First-principles data

crystal & system & method & remark & electron SBH at the interface on the tail side of the polarization vector [eV] & electron injection barrier at the electrode to which the polarization points [eV] & hole barrier height for polarization directed away from the interface [eV] & p-type Schottky barrier with polarisation pointing towards the interface [eV] \\
\hline
a shorted capacitor of wurtzite GaN (0001) between Cr(110) electrodes & 8 cation planes thick, bcc Cr strained to fit the film, single domain & LDA on r2SCAN+rVV10 geometries & the same calculation in HSE06 missed its lab check; an interface reacted; sensitive to spin; carriers spilled into the film in r2SCAN+rVV10, so barriers and fields reflect a pinned band edge, not the interface; in GaN, electron barriers came out too high and hole barriers too low & -0.21 & 1.19 & 2.15 & 0.76 \\
Mo/o-Hf$_{0.5}$Zr$_{0.5}$O$_{2}$/Mo stack in short circuit ((001)-oriented Pca2_1 film, (110)-oriented metal) & 8 cation planes thick, ordered alloy, bcc Mo strained to fit the film, abrupt single-domain model, polarization counted from cubic fluorite, with 1 O added for each outermost cation at its top interface, polarized away from the top interface & PBEsol on r2SCAN+rVV10 geometries & the same calculation in HSE06 missed its lab check & 1.62 & 1.16 & 2.41 & 2.87 \\
shorted capacitor of wurtzite Al0.67Sc0.33N (0001) on Ti-ended TiN(111) and under Al(111) & 8 cation planes thick, ordered alloy with zigzag chains of the rarer cation, rock-salt TiN and fcc Al strained to fit the film, abrupt single-domain model, polarized away from the top interface & r2SCAN+rVV10 & the same calculation in HSE06 missed its lab check; the bottom electrode is strained by up to 5.6%; an electrode reconstructed & 1.14 & 1.83 & 2.31 & 1.62 \\
short-circuited SrMoO$_{3}$/PbTiO$_{3}$/SrMoO$_{3}$ (001) capacitor with a tetragonal P4mm film and MoO$_{2}$-terminated electrodes & monodomain ferroelectric of 17 cation planes with PbO terminations, cubic-perovskite-type SrMoO$_{3}$ epitaxially strained to it, atomically sharp interfaces & PBEsol on r2SCAN+rVV10 geometries & the same calculation in HSE06 missed its lab check; sensitive to the k-mesh; carriers spilled into the film in r2SCAN+rVV10, so barriers and fields reflect a pinned band edge, not the interface & 0.24 & -0.59 & 1.40 & 2.24 \\
Pd/o-ZrO$_{2}$/Pd stack in short circuit ((001)-oriented Pca2_1 film, (111)-oriented metal) & film: 8 cation layers, single domain, electrodes: FCC Pd strained to film, interfaces: abrupt, polarization reference: cubic fluorite & r2SCAN+rVV10 & the same calculation in HSE06 missed its lab check; the electrode is strained by up to 5.9% & 2.28 & 2.62 & 2.12 & 1.78 \\
a shorted capacitor of tetragonal (P4mm) PbTiO3 (001) between SrO-ended SrRuO3(001) electrodes & 25 cation planes thick, ending in TiO2, cubic perovskite SrRuO3 strained to fit the film, abrupt single-domain model & PBEsol on r2SCAN+rVV10 geometries & the same calculation in HSE06 missed its lab check; sensitive to spin; carriers spilled into the film in r2SCAN+rVV10, so barriers and fields reflect a pinned band edge, not the interface & 1.36 & -0.31 & 0.25 & 1.92 \\
Pd/o-HfO$_{2}$/Pd stack in short circuit ((001)-oriented Pca2_1 film, (111)-oriented metal) & film: 8 cation layers, single domain, electrodes: FCC Pd strained to film, interfaces: abrupt, polarization reference: cubic fluorite & spin-polarized r2SCAN+rVV10 on geometries relaxed without spin & the same calculation in HSE06 missed its lab check; the electrode is strained by up to 5.3%; an electrode reconstructed & 2.78 & 3.26 & 2.22 & 1.74 \\
a shorted capacitor of wurtzite Al0.75Y0.25N (0001) between Cu(111) electrodes & 8 cation planes thick, ordered alloy with zigzag chains of the rarer cation, fcc Cu strained to fit the film, abrupt single-domain model & PBEsol with a finer k-mesh on r2SCAN+rVV10 geometries & the same calculation in HSE06 missed its lab check & 1.17 & 1.26 & 1.56 & 1.47 \\
MFM capacitor at 0 V (ferroelectric: Pca21 HfO$_{2}$ (001), both electrodes: Co-terminated CoSi$_{2}$ (001)) & single-domain film of 8 cation layers, abrupt interfaces, fluorite CoSi$_{2}$ coherently strained to the film, cubic fluorite as the polarization reference & self-consistent HSE06 on r2SCAN+rVV10 geometries & the same calculation in HSE06 missed its lab check; the electrode is strained by up to 5.6%; a hybrid is unreliable in the metal & 2.36 & 3.77 & 3.84 & 2.44 \\
ferroelectric t-PbZr$_{0.5}$Ti$_{0.5}$O$_{3}$(001) (P4mm) between (001)-oriented copper plates with no voltage across them & 17 cation planes thick, ending in (Zr,Ti)O2, ordered alloy, fcc Cu strained to fit the film, abrupt single-domain model & PBEsol with a finer k-mesh on r2SCAN+rVV10 geometries & the same calculation in HSE06 missed its lab check; a band edge may be pinned at the Fermi level & 1.16 & 0.16 & 1.24 & 2.25 \\
short-circuited NiAl/BaTiO$_{3}$/NiAl (001) heterostructure with Ni-terminated NiAl and with BaTiO$_{3}$ in the tetragonal P4mm phase & BaO-terminated film of 17 cation planes, NiAl electrodes (CsCl structure) coherently strained to the film, sharp interfaces, monodomain & HSE06 band edges on the r2SCAN+rVV10 line-up & this method missed its lab check & 1.06 & 0.83 & 2.27 & 2.50 \\
short-circuited SrIrO$_{3}$/PbTiO$_{3}$/SrIrO$_{3}$ (001) capacitor with a tetragonal P4mm film and SrO-terminated electrodes & monodomain ferroelectric of 17 cation planes with TiO$_{2}$ terminations, cubic-perovskite-type SrIrO$_{3}$ epitaxially strained to it, atomically sharp interfaces & RPBE on r2SCAN+rVV10 geometries & the same calculation in HSE06 missed its lab check; carriers spilled into the film in r2SCAN+rVV10, so barriers and fields reflect a pinned band edge, not the interface & 1.12 & -0.18 & 0.57 & 1.86 \\